formula	system	method	remark	C_Q (e²qQ/h) of ¹⁷O [MHz]
amorphous InGaZnO4 of low density (5.53 g/cm³)	O atom (bonded to 2 Ga and 1 Zn at 1.83 to 1.94 Å), defect-free, quenched sample 1	HSE06 on r²SCAN geometries	such values missed their lab check; a learned potential made the glass	5.18